Computed values

With r²SCAN, we obtain for an O atom (bonded to 2 In and 2 Ga; 3.11 Å from the defect) at an O vacancy (charge +2; the missing O was bonded to 1 In, 1 Ga and 2 Zn; nearest metals Zn at 1.6 Å, In at 2.3 Å, Zn at 2.3 Å, Ga at 2.7 Å and In at 3.4 Å) in amorphous InGaZnO4 generated with a cooling rate of 270 K/ps (remark: not checked against measurements; a learned potential made the glass; without the cell's charged background, about 0.2 eV higher per unit of positive charge; with the core hole its sign may differ) an initial-state O 1s core-level binding energy shift relative to the O average in the defect-free film of 0.69 eV and an initial-state O 1s core-level binding energy shift relative to the same atom in the defect-free structure of 0.13 eV.